First-principles data

Q: What does r2SCAN give for the (100) face of tetragonal In$_{5}$AgAu$_{3}$ [I$\bar{4}$m2, tetragonal] (4.6 Å film)?
A: The E$_{surf}$ is 0.63 J/m2.